DFT results

r2SCAN+rVV10 gives the band of the symmetric Ge-H stretch of GeH3 bonded to Ge (2 modes per cell) at the reacting site after the step Ge2H6(g) → GeH3* + GeH3* (at neighbouring atoms of two dimers in one row (bare Ge and bare Ge)) on otherwise hydrogen-saturated 2×1 silicon (001) surface (2.4 nm² cell) (remark: the product may have lower forms) a minimum harmonic wavenumber among the band's modes of 2117 cm-1 and a harmonic frequency ω of the band's highest-frequency mode of 2124 cm-1.
r2SCAN+rVV10 predicts that the band of the rock of CH3 bonded to N (the 2nd highest in wavenumber of 3 such; 3 modes per cell) at the reacting site before the step O-H* + O-Hf(C5H5)(NMe2)2* → (O)2Hf(C5H5)(NMe2)* + HNMe2 (earlier: HfCp(NMe2)3 binds at O-H and loses NMe2 as HNMe2) on amorphous SiO2 with 4.1 OH/nm² (1.5 nm² cell) (remark: such values missed their lab check in r2SCAN+rVV10; one small patch, and a learned potential made the glass) has a minimum harmonic wavenumber among the band's modes of 1141 cm-1 and a harmonic frequency ω of the band's highest-frequency mode of 1160 cm-1.